{"compound": "Pd4Se7S", "space_group": "R3", "method": "PBE", "volume [Å3/atom]": 20}
{"compound": "tetragonal InSc2YN4(100)", "space_group": "I-4m2, #119", "system": "9.2 Å thick film", "method": "PBEsol", "E_surf [J/m²]": 1.0}
{"compound": "ScInO3", "space_group": "R3c", "system": "(11-20) surface, 10.8 Å film", "method": "PBEsol", "ionization energy [eV]": 6.6}
{"compound": "rhombohedral BiSb3SeTe5", "space_group": "R3m, #160", "system": "S atom occupying a Se lattice site (S_Se), 1/4 substitution", "method": "r2SCAN+D3(BJ)-ATM", "calculated largest gap near EF [eV]": 0.248, "calculated occupied-unoccupied gap [eV]": 0.248}
{"compound": "hexagonal FeMnIn2O6", "space_group": "P-6m2, #187", "method": "MACE-MPA-0 (machine-learned potential)", "remark": "not the ground state", "shear modulus (VRH average) [GPa]": 58.16, "modulus of elasticity (Hill average) [GPa]": 154.4, "C11 [GPa]": 220.9, "C12 [GPa]": 139.4, "C13 [GPa]": 98.89, "C33 [GPa]": 226.1}
{"compound": "monoclinic Zr7HfC5N3", "space_group": "Cm, #8", "method": "PBE", "remark": "doubtful: it includes the strain energy of another functional's geometry", "heat of formation [eV/atom]": -1.3}
{"compound": "monoclinic Mo5W2", "space_group": "C2/m, #12", "method": "PBEsol", "smallest interatomic separation [Å]": 2.713}
{"compound": "tetragonal MoZrTe8(100)", "space_group": "P422, #89", "system": "12.9 Å thick film", "method": "vdW-DF-C09", "calculated bandgap [eV]": 0.0}
{"compound": "monoclinic K2SeS2", "space_group": "Cc, #9", "system": "P atom occupying a Se lattice site (P_Se), 1/6 substitution", "method": "r2SCAN", "a-axis lattice constant [Å]": 7.426, "cell length b [Å]": 10.03, "cell parameter along the c axis [Å]": 7.534, "average distance from the impurity site to the 2 nearest atoms [Å]": 2.088, "relative change in volume per atom [%]": 0.267}
{"compound": "FeB-type titanium monosilicide(001)", "system": "9.9 Å thick film", "method": "r2SCAN", "DOS near EF (about ±0.2 eV) [states/eV per atom]": 0.769}
{"compound": "rhombohedral Mo3Se4", "space_group": "R-3m, #166", "system": "ultrathin sheet, 1L", "method": "PBE+D3(BJ)", "heat of formation [eV/atom]": -0.2}
{"compound": "β-gallium sesquioxide(100)", "system": "17.9 Å thick film", "method": "revPBE", "ionization energy [eV]": 6.9}
{"compound": "orthorhombic MoSnV2O8", "space_group": "Immm, #71", "method": "WC", "magnetic moment [μB/atom]": 0.3}
{"compound": "tetragonal In3AsSb2(100)", "space_group": "I-4m2, #119", "system": "4.5 Å thick film", "method": "PBEsol", "ionization energy [eV]": 4.8}
{"compound": "tetragonal ordered Hf0.25Zr0.25Ti0.5N(100)", "space_group": "I4/mmm, #139", "system": "4.4 Å thick film", "method": "PBEsol", "E_surf [J/m²]": 1.6}
{"compound": "monoclinic magnesium metagermanate(001)", "space_group": "C2/m, #12", "system": "17.8 Å thick film", "method": "PBE", "average nearest-neighbor distance [Å]": 1.882, "film thickness (nucleus to nucleus) [Å]": 16.26}
{"compound": "orthorhombic VTiSi2", "space_group": "Pmmm, #47", "system": "W atom occupying a vanadium lattice site (W_V), with 12.5% tungsten", "method": "PBEsol", "DOS near EF (about ±0.4 eV) [states/eV per atom]": 0.676}
{"compound": "trigonal ordered Ge0.5SiSn0.5C", "space_group": "P3m1, #156", "method": "PBE", "a-axis lattice constant [Å]": 3.523, "cell parameter along the c axis [Å]": 8.817}
{"compound": "monoclinic SnHfS2Se2", "space_group": "Pm, #6", "system": "ultrathin sheet, 2 ML", "method": "HSE06", "remark": "doubtful: the step to a band edge, which was taken from another method's bands, may not hold here", "calculated lowest direct band-gap energy E_dir [eV]": 1.093}
{"compound": "trigonal Cd2BeTe3", "space_group": "P3m1, #156", "system": "I atom occupying a Te lattice site (I_Te) (next to 3 Be and 1 Cd), 1/12 substitution", "method": "PBEsol", "remark": "doubtful: the moment doesn't fit the electron count, so bands are partly filled on this k-mesh", "total spin magnetic moment of the cell [Bohr magnetons]": 0.779, "maximum site-projected spin moment [Bohr magnetons]": 0.106}
{"compound": "orthorhombic arsenic", "system": "ultrathin sheet, 2 ML", "method": "r2SCAN", "conduction band minimum below the vacuum level [eV]": 4.1}
{"compound": "orthorhombic Hf3Si3P8", "space_group": "Imm2, #44", "system": "Ta atom occupying a Hf lattice site (Ta_Hf) (site 1 of 2), 1/6 substitution", "method": "PBEsol", "remark": "doubtful: it includes the strain energy of another functional's geometry", "substitutional energy [eV]": 0.9}
{"compound": "monoclinic Ir6Ru", "space_group": "C2/m, #12", "method": "MACE-MPA-0 (machine-learned potential)", "remark": "without LO-TO splitting", "ω_max(Γ) [1/cm]": 182}
{"compound": "CdI2-type palladium ditelluride(10-10)", "system": "17.5 Å thick film", "method": "LDA", "remark": "doubtful: it includes the strain energy of another functional's geometry", "E_surf [J/m²]": 0.8}